DFT results

With hybrid DFT (HSE06), we obtain for interstitial Zn near the interface of amorphous HfO2 on amorphous In3GaZn2O8 (7.0 Å into the amorphous In3GaZn2O8 from interface 2, bonded to 4 O at charge +2) (remark: one site in one model; shallow levels aren't counted) a stable charge across the gap of amorphous In3GaZn2O8 of 2 e.